Simulation summary

Crystal	Symmetry	Method	Formation energy per atom [eV atom⁻¹]	observed
Th2Pd	I4/mcm	r2SCAN meta-GGA	-0.51	-
TeIBr	P21/m	optB86b-vdW	-0.16	-
copper monoselenide	P4/nmm	r2SCAN meta-GGA	-0.13	CuSe (α, P63/mmc): formation enthalpy -39.5 kJ/mol (298.15 K, direct synthesis calorimetry)
KCu2Se2	I4/mmm	r²SCAN+rVV10	-0.64	-
Ir2BeB2	I4/mmm	r²SCAN+rVV10	-0.14	-
Rb4MgMoN4	I222	r2SCAN meta-GGA	-0.43	-
Nd2ThN3	Immm	r²SCAN+rVV10	-1.77	-
PbTi4Cl4	P-3m1	optB86b-vdW	-1.15	-
MgPtO3	R3c	r2SCAN meta-GGA	-1.57	-
CaPtH2	P4/mmm	r2SCAN meta-GGA	-0.70	-
CaRh2Ge2	I4/mmm	r2SCAN meta-GGA	-0.87	-
LuCuSeS	P21/m	r²SCAN+D4	-1.45	-
BiTiSbO6	P-31c	HSE06 hybrid DFT	-1.94	-
LiLuSn2Se4	Cmmm	r²SCAN+rVV10	-1.14	-
trisodium hexafluoroaluminate	R3	DFT (PBEsol)	-3.12	Na3AlF6 (α, P21/c): formation enthalpy -3309.5 kJ/mol (298 K)
HfH	P42/mmc	r2SCAN meta-GGA	-0.45	-